DFT results

Within the study of doping limits (r2SCAN, against HSE06's band edges), Lu2MoO6 (C2/c, no. 15) is found to have an EC − EF at the n-type doping limit of 0.00 eV and a p-type doping limit above the VBM of 1.33 eV. Within the study of doping limits (r2SCAN, against HSE06's band edges), CuInSeS (I212121) is found to have an EC − EF at the n-type doping limit of -0.23 eV, a p-type doping limit above the VBM of -0.15 eV and a doping limit (lesser of n-type and p-type) of -0.23 eV. Within the study of doping limits (r2SCAN, against HSE06's band edges), K3NaCu4Se4 (P4mm, no. 99) is found to have an EC − EF at the n-type doping limit of 1.35 eV and a p-type doping limit above the VBM of -0.62 eV. NaGa5S8 (Cmc21, no. 36) was studied in the study of doping limits (r2SCAN+rVV10, against HSE06's band edges), where its EC − EF at the n-type doping limit equals 0.88 eV.